{"formula": "ε-Ag3Sn", "sg": "Pmmn, #59", "xc": "RPBE", "remark": "on (001)", "EDL capacitance calculated with the RPBE functional [μF/cm²]": 14.6, "RPBE potential of zero charge U_PZC [V]": -0.57}
{"formula": "tetragonal GaSnBi", "sg": "I4mm, #107", "xc": "RPBE", "remark": "on (105)", "EDL capacitance calculated with the RPBE functional [μF/cm²]": 17.1, "RPBE potential of zero charge U_PZC [V]": -0.81}
{"formula": "orthorhombic CoPd", "sg": "Cmcm, #63", "xc": "RPBE", "remark": "on (010)", "EDL capacitance calculated with the RPBE functional [μF/cm²]": 17.8, "RPBE potential of zero charge U_PZC [V]": -0.11}
{"formula": "cubic In3GaBi4", "sg": "P-43m, #215", "xc": "RPBE", "remark": "on (100)", "EDL capacitance calculated with the RPBE functional [μF/cm²]": 17.6, "RPBE potential of zero charge U_PZC [V]": -0.75}